Simulation summary

monoclinic Ge₃Si₅ [Cm] ([100] axis strained uniaxially by -0.75%) was studied in PBEsol, where its longest distance from Si to its first shell of neighbours equals 2.392 Å and its mean transverse strain equals 0.138 %.

Within LDA, orthorhombic Si₂GeSn [Pmm2] ((001)-plane biaxial strain: +1%) is found to have a longest distance from Si to its first shell of neighbours of 2.551 Å and a strain normal to the (001) plane of -0.874 %.

orthorhombic EuZnSiSe₄ [Ama2] ((010)-plane biaxial strain: -1%) was studied in LDA, where its longest distance from Si to its first shell of neighbours equals 2.313 Å and its strain normal to the (010) plane equals 0.554 %.

Within PBEsol, orthorhombic PtSi [Pnma] is found to have a longest distance from Si to its first shell of neighbours of 2.859 Å.